When trigonal NbMoAs2 (P3m1) is calculated with PBEsol, the calculated band gap is 0.00 eV.
When rhombohedral In2Ga2Al3N7 (R3m) is calculated with HSE06, the calculated band gap is 1.74 eV.
When hexagonal Zr3V3SiAs2 (P-62m) is calculated with HSE06, the calculated band gap is 0.00 eV.
When Sr2Zn3Al (Cm) is calculated with HSE06, the calculated band gap is 0.00 eV.
We ran HSE06 on cubic TiS2 (Fd-3m) and found that its calculated band gap is 0.00 eV. When TiS2 (1T, P-3m1) is measured, the band gap is 0.17 eV.
We ran B3LYP on Al2BAs3 (I-4m2) (on the lattice of Al2BP3) and found that its calculated band gap is 2.04 eV.
We ran PBEsol on NiAuPb2 (P-3m1) (-1.2% biaxial strain in the (10-10) plane) and found that its calculated band gap is 0.00 eV.
We ran r2SCAN+D4 on orthorhombic Hg3ZnSeTe3 (Pmm2) (+1.6% biaxial strain in the (001) plane) and found that its calculated band gap is 0.00 eV.
We ran mBEEF on rhombohedral BeZnTe2 (R3m) and found that its calculated band gap is 2.19 eV.
When Zn3SeTe2 (P63mc) is calculated with WC, the calculated band gap is 0.55 eV.
We ran HISS on monoclinic Cu2Sc2SeSTe2 (C2) and found that its calculated band gap is 0.71 eV.
When hexagonal Ti3Cu4Si2 (P-62m) is calculated with HSE12s, the calculated band gap is 0.00 eV.
We ran HSE06 on trigonal Mg3Pb2HgS6 (P3m1) and found that its calculated band gap is 2.13 eV.
We ran DD-PBE0 on LaYW2N6 (Amm2) and found that its calculated band gap is 2.08 eV.
We ran HSE12s on tetragonal Ni2B (I4/mcm) (at 8 GPa) and found that its calculated band gap is 0.00 eV. Experiment gives Ni2B (I4/mcm) at ambient pressure a band gap of 0 eV (metallic, no gap).
We ran r2SCAN+rVV10 on cubic MgYRh4 (F-43m) and found that its calculated band gap is 0.00 eV.